According to RPBE-D3//r2SCAN+rVV10, MgCp2 adsorbed on hydroxylated rutile SnO2(110), with 4.7 terminal OH and 4.7 bridging OH per nm² (molecular adsorption, coverage 0.78 nm⁻²) (remark: not checked against measurements; partly dissociated, with a bond stretched by over 18%; the gap nearly closes, so it's sensitive to the cell and method; depends on the slab's thickness) has an adsorption energy (negative if bound) of -1.32 eV.
According to r2SCAN with semicore states, an O atom (bonded to 2 In, 1 Ga and 1 Zn at 1.84 to 2.59 Å) in amorphous oxide with a metal composition of In:Ga:Zn = 1:2:1 (defect-free, melt-quenched sample 7) (remark: such values missed their lab check; a learned potential made the glass) has a quadrupole coupling C_Q of ¹⁷O of 3.64 MHz.
According to HSE06 ΔSCF on r2SCAN geometries, a complex of interstitial H and a Na atom occupying a Cu lattice site in cuprite (Cu$_2$O) (charge +1, atom: Na with 4 O at 2.16 to 2.33 Å, 1 H at 2.21 Å and 2 Cu at 2.59 to 2.76 Å, part of the defect) (remark: such values missed their lab check, which had only other elements) has a core-level Na 1s binding-energy shift (relative to Na on Cu's site at charge 0) of 0.66 eV.
At the RPBE on rescaled r2SCAN geometries level, an extra S atom in amorphous TaN (in one cell, at the highest saddle of the easiest endless path, with nearby atoms N 1.61, Ta 2.33, Ta 2.34, Ta 2.80 Å away, without zero-point energy) (remark: not checked against measurements; the glass itself settled at a saddle, which makes this unsure; one hop may have a higher saddle; for H in metallic glasses such barriers are mostly above the measured ones; a learned potential made the glass) shows an activation energy of permeation (per atom, from triplet S2 gas) of 3.47 eV.
At the PBEsol on HSE06 geometries level, a complex of a Zn atom occupying an Al lattice site and a La atom occupying an Al lattice site in sapphire (Al$_2$O$_3$) (defect charge 0, electron spin 1/2, point symmetry ~C1) shows a net spin on all the Al atoms of -0.01 electrons, a net spin on all the La atoms of 0.04 electrons, a net spin on all the O atoms of 0.96 electrons and a net spin on all the Zn atoms of 0.01 electrons.
According to r2SCAN+rVV10 on rescaled rev-vdW-DF2 geometries, inward migration of atomic fluorine at the (111) surface of copper (weakest-bound atom of a 5.9 atoms/nm² F adlayer (3 per supercell), from its preferred adsorption site to its preferred subsurface site in the top 2.15 Å, others still adsorbed) (remark: not checked against measurements; a lower route may have been missed; the saddle leads to a state with another adatom moved) has an overall barrier (without zero-point energy) of 2.54 eV.
At the ωB97M-V/SMD//B3LYP-D4 level, the aqueous cleavage of the B-O bond of BF$_2$-OSi(OH)$_3$ (a cluster model of borosilicate glass) by HF with HCl (3 additional explicit water molecules, 1 M preassociated etchant, associative pathway) (remark: this method missed its lab check) shows a Gibbs energy of the reactant complex relative to the separated reactants (25 °C) of 15.7 kJ/mol, a Gibbs energy of the first intermediate relative to the separated reactants (adduct, 25 °C) of -34.0 kJ/mol, a Gibbs energy of the second intermediate relative to the separated reactants (adduct, 25 °C) of -26.5 kJ/mol and a Gibbs energy of the product complex relative to the separated reactants (25 °C) of -32.0 kJ/mol.
According to r2SCAN+rVV10//rev-vdW-DF2, Hf(N(CH$_3$)$_2$)4(NH$_3$) adsorbed on Hf/N-terminated HfN(100) (remark: the same calculation in rev-vdW-DF2 missed its lab check) has a formation energy (against Hf(s), CH4(g), NH3(g) and H2(g)) of 2.37 eV.
According to harmonic transition-state theory on optB88-vdW//rev-vdW-DF2, MoOCl$_4$* dissociation to MoCl$_4$* + O* on Si/Mo(321) with 5.4 Si atoms/nm² (lateral cell area: 1.11 nm²) (remark: the same calculation in rev-vdW-DF2 missed its lab check on clean surfaces' barriers; the barrier may be too high, as the path starts above the reactants' lowest state; may be too fast, as any rise to the separated fragments isn't counted; further bonds break past the saddle) has a log10 of the reaction probability per collision from the gas (300 °C) of 0.0.
At the HSE level, a W atom occupying a Si lattice site in zinc-blende SiGe (an ordered alloy, charge 0, spin 1, about Td symmetry, nucleus: Si with 4 Ge at 2.40 Å, 3.95 Å from the atom with the most spin, mean of 12 alike) (remark: the isotropic part lacks core polarization) shows an isotropic ²⁹Si hyperfine coupling a of -17.0 MHz and an axial ²⁹Si hyperfine coupling b (A∥ = a + 2b) of -0.95 MHz.
At the HSE level, Cu on a lattice site in Ge (μ$_i$ = μ$_i$(pure element) for every species) (remark: an unsure finite-size correction; not checked against measurements) shows a formation energy with Fermi level at valence band top (charge 0) of 1.92 eV.
At the r2SCAN molecular dynamics level, one impact of a neutral 25 eV Ar atom on aminated monoclinic HfO2(001), with 3.8 bridging NH2 and 3.8 bridging OH per nm² (incident along the normal, aimed at a point 0.1 Å from the highest Hf atom, on a line that passes 1.90 Å from H 1.2 Å above the top and 1.82 Å from N 0.4 Å above the top, slab at 0 K, depths below the host's highest atom, negative above it) (remark: one trajectory, not a mean) shows a distance from the projectile to its nearest atom (at 37.6 fs) of 1.91 Å, a distance from the projectile to its nearest atom (at 46.6 fs) of 2.47 Å, a distance from the projectile to its nearest atom (at 55.6 fs) of 2.59 Å, a distance from the projectile to its nearest atom (at 64.6 fs) of 2.79 Å, a distance from the projectile to its nearest atom (at 73.6 fs) of 3.21 Å and a distance from the projectile to its nearest atom (at 82 fs) of 3.45 Å.
According to PBEsol ΔSCF on r2SCAN+rVV10 geometries, an O atom (in C7H12NOZr; bonded to H and Zr; accepting an H bond from O) of the adsorbed product of the step O-Zr(C5H5)(NMe2)2* + H2O → O-Zr(C5H5)(NMe2)(OH)* + HNMe2 (earlier: ZrCp(NMe2)3 binds at O-H and loses NMe2 as HNMe2) on a-Ta$_2$O$_5$ (4.7 OH/nm²) (surface coverage 0.79 nm⁻²) (remark: its lab check passed, but had no case like this; one small patch, and a learned potential made the glass; the surface is metastable, as it has a lower form; the product may have lower forms) has a core-level O 1s binding energy (from the vacuum level of the adsorbate-free surface, calibrated to one measured line) of 536.53 eV and a core-level O 1s binding-energy shift (relative to the substrate's own line) of 1.19 eV.
According to G0W0@ωB97X-D3(BJ)//ωB97X-D3(BJ), gaseous FeI2(CO) (name: carbonyldiiodoiron) (remark: not checked against measurements) has a binding energy of occupied level 13 (counted from the highest, with levels of like energy grouped) of 13.9 eV, a binding energy of occupied level 14 (counted from the highest, with levels of like energy grouped) of 14.2 eV, a binding energy of occupied level 15 (counted from the highest, with levels of like energy grouped) of 16.8 eV, a binding energy of occupied level 16 (counted from the highest, with levels of like energy grouped) of 17.2 eV, a binding energy of occupied level 17 (counted from the highest, with levels of like energy grouped) of 18.2 eV and a binding energy of occupied level 18 (counted from the highest, with levels of like energy grouped) of 20.6 eV.
According to r2SCAN ΔSCF on r2SCAN+rVV10 geometries, a Si atom (bonded to 3 H and Si) of intact adsorbed Si2H6 on clean monoclinic ZrO$_2$($\bar{1}$11) slab (surface coverage 0.75 nm⁻²) (remark: not checked against measurements; at best metastable, as a reacted form is lower) has a core-level Si 2p3/2 binding-energy shift (relative to Si bonded to 3 H and Si in gaseous Si2H6) of -1.90 eV, an initial-state part of the Si 2p3/2 shift (relative to Si bonded to 3 H and Si in gaseous Si2H6) of -0.35 eV and a final-state (screening) part of the Si 2p3/2 shift (relative to Si bonded to 3 H and Si in gaseous Si2H6) of -1.55 eV.
At the r2SCAN+rVV10 level, the band of the Si-O stretch of OH bonded to Si (the lower in wavenumber of 2 such; one mode per cell) at the reacting site after the step O-SiMe3* + ZnEt2 → O-ZnEt* + SiMe3Et (earlier: SiMe3(NMe2) binds at O-H and loses NMe2 as HNMe2) on OH-terminated α-cristobalite SiO$_2$(101) with 4.9 single Si-OH groups per nm² (A$_{cell}$ = 1.6 nm²) (remark: not checked against measurements; the product may have lower forms) shows an infrared intensity (per cell, field normal to the surface) of 88 km/mol.